Simulation summary

| Formula | Space group | System | Method | Remark | Result |
|---|---|---|---|---|---|
| Mg2GaSbN4 | Pmn2_1, No. 31 | - | r2SCAN+D3(BJ) | doubtful | harmonic mean of the directional hole effective masses 0.738 m₀ |
| CsK2Na2H5 | C2/m, No. 12 | - | DFT (LDA) | doubtful: it includes the strain energy of another functional's geometry | mixing enthalpy with respect to C2/m CsK4H5 and C2/m CsNa4H5 22.80 meV atom⁻¹ |
| CsLiCu2Br4 | I222, No. 23 | +1% uniaxial strain along [100], other dimensions held | DFT-PBEsol | - | computed Eg^dir 2.786 eV |
| BaRh2Cu3 | P6/mmm | - | SevenNet-0 (machine-learned potential) | - | average volume per atom 17.6 A^3/atom |
| Li2ZnSiS4 | I-42m | - | PET-OMAD-S (machine-learned potential) | without LO-TO splitting | highest optical phonon frequency at Γ 524 cm-1 |
| LaScS2 | R-3m, No. 166 | on the lattice of LaYS2 | SevenNet-l3i5 (machine-learned potential) | without LO-TO splitting | highest optical phonon frequency at Γ 272 cm-1 |
| CoPS4 | C2/m, No. 12 | - | LMBJ | - | CBM effective mass 1.45 m₀ |
| Ga2ZnGeO6 | R3, No. 146 | - | HISS+SOC | - | K0 238 GPa |
| NbRhNi | P6_3/mmc, No. 194 | - | hybrid DFT (HSE06) | - | K0 253 GPa |
| DyTi2Co2 | I4/mmm, No. 139 | +1.5% uniaxial strain along [100] | DFT (r2SCAN) | - | average volume per atom 16.9 A^3/atom |
| Ca3CuAg2 | P4/mmm, No. 123 | - | PET-MAD-S 1.6 (machine-learned potential) | - | modulus of rigidity (Hill average) 18.30 GPa; VRH-averaged elastic modulus E 48.13 GPa; elastic stiffness constant C11 63.55 GPa; elastic stiffness constant C12 31.14 GPa; elastic stiffness constant C13 34.46 GPa; elastic stiffness constant C33 62.68 GPa |
| BaSn2F6 | Immm, No. 71 | - | DFT (LDA) | doubtful: it includes the strain energy of another functional's geometry | formation enthalpy -2.96 eV atom⁻¹ |